With PBEsol+DMFT, we obtain for Ti2AlN (space group P63/mmc) a largest lasting moment of a d shell in the paramagnet of 0.089 μB, a largest instantaneous moment of a d shell of 1.553 μB and a mass enhancement of the quasiparticles of 1.168.

With PBEsol+DMFT, we obtain for CaMn2P2 (space group P-3m1) (-1.5% uniaxial strain along [0001]) a largest lasting moment of a d shell in the paramagnet of 2.888 μB and a largest instantaneous moment of a d shell of 3.219 μB.

Calculations on LiNi2P2 (space group I4/mmm) (+1.5% biaxial strain in the (001) plane) with PBEsol+DMFT yield a largest lasting moment of a d shell in the paramagnet of 0.057 μB, a largest instantaneous moment of a d shell of 0.993 μB and a mass enhancement of the quasiparticles of 1.221.

With PBEsol+DMFT, we obtain for Ti3GaB (space group Pm-3m, cubic) a largest lasting moment of a d shell in the paramagnet of 0.131 μB, a largest instantaneous moment of a d shell of 1.600 μB and a mass enhancement of the quasiparticles of 1.197.